Simulation summary

Crystal  System  Theory  Remark  Result
a-Al2O3 on a-InGaZnO4  In atom (bonded to 4 O at 2.07 to 2.29 Å and 1 N at 2.14 Å; bonded to the added N; 1.1 Å into the amorphous InGaZnO4 from the interface) at an O vacancy with added N (charge -1; 2.5 Å into the amorphous InGaZnO4 from the interface) in a stack  r2SCAN ΔSCF on HSE06 geometries  atoms' shifts narrowly missed their lab check; one small model of the interface; includes a wider rearrangement of the stack  core-level In 3d binding-energy shift (relative to the mean line inside the amorphous InGaZnO4 without the defect) -0.03 eV
amorphous In-Ga-Zn oxide (In:Ga:Zn = 3:1:1)  In atom (with a share of the trapped electrons; neighbours O at 2.08, 2.16 and 2.18 Å; nearest metal Ga at 2.69 Å; 3.93 Å from the defect) at interstitial H (charge -1; as a hydroxyl; nearest metals In at 2.4 Å, In at 2.5 Å, In at 2.9 Å, Ga at 2.9 Å and Ga at 3.3 Å)  LAK ΔSCF on r2SCAN geometries  not checked against measurements; a learned potential made the glass; metals trap two of the electrons, and in HSE06 such forms are almost never as stable as charge +1; without the cell's charged background, about 0.2 eV higher per unit of positive charge  core-level In 3d binding-energy shift (relative to its element's mean in the defect-free film) -0.53 eV
amorphous In-Zn oxide (In:Zn = 1:1)  In atom (with a share of the trapped electrons; neighbours O at 2.05, 2.19 and 2.21 Å; nearest metal Zn at 2.64 Å; 4.04 Å from the defect) at interstitial H (charge -1; as a hydroxyl; nearest metals Zn at 2.4 Å, Zn at 2.6 Å, Zn at 2.7 Å, Zn at 2.7 Å and Zn at 2.9 Å)  HSE06 ΔSCF on r2SCAN geometries  not checked against measurements; a learned potential made the glass; it may ionize in a larger cell; metals trap two of the electrons, and in HSE06 such forms are almost never as stable as charge +1; includes a lasting rearrangement of the glass; without the cell's charged background, about 0.2 eV higher per unit of positive charge  core-level In 3d binding-energy shift (relative to its element's mean in the defect-free film) -0.49 eV
amorphous 3:1:2 indium-gallium-zinc oxide  In atom (with a share of the trapped electrons; neighbours O at 2.13, 2.16, 2.23 and 2.34 Å; nearest metal Ga at 2.55 Å; 1.88 Å from the defect) at an O vacancy (charge 0; the missing O was bonded to 1 In, 1 Ga and 2 Zn; nearest metals Ga at 1.7 Å, In at 1.9 Å, Zn at 2.4 Å, Zn at 2.9 Å and Zn at 2.9 Å)  LAK ΔSCF on r2SCAN geometries  not checked against measurements; a learned potential made the glass; includes a lasting rearrangement of the glass  core-level In 3d binding-energy shift (relative to its element's mean in the defect-free film) 0.00 eV